Computed values

SrCaHf2O6 (P4/mmm) was studied in PBE, where its lowest optical phonon at the zone centre (negative if imaginary) equals -131.4 cm⁻¹.